* Ti₅ON₄ in Immm: linear response in r²SCAN electron-phonon coupling strength 1.17
* NaPd₃H₂ in Cmmm: linear response in PBEsol electron-phonon coupling strength 0.38
* B2 ScMg: linear response in PBEsol electron-phonon coupling strength 0.33
* Li₅InB₄ in P2/m: linear response in PBEsol electron-phonon coupling strength 0.48
* Ca₂AlGe₂ in P4/mbm: linear response in PBEsol electron-phonon coupling strength 0.89
* Zr2Cu in I4/mcm: linear response in PBEsol electron-phonon coupling strength 1.56
* copper(II) sulfide in F-43m: linear response in PBEsol electron-phonon coupling strength 0.56
* NiAs-type niobium monosulfide: linear response in PBEsol electron-phonon coupling strength 1.09